{"formula": "MnAlSi", "sg": "C2/c", "xc": "r2SCAN+rVV10", "volume [Å³/atom]": 12.2}
{"formula": "InPF6", "sg": "R-3", "xc": "r2SCAN meta-GGA", "volume [Å³/atom]": 14.4}
{"formula": "Ti7MoN8", "sg": "R3m", "xc": "r2SCAN meta-GGA", "volume [Å³/atom]": 9.6}
{"formula": "MgIr2Sn2", "sg": "Pmmn", "xc": "r2SCAN meta-GGA", "volume [Å³/atom]": 18.8}